DFT results

r2SCAN meta-GGA run on La5Sb4Te in Immm finished: net moment = 0.00 μB per atom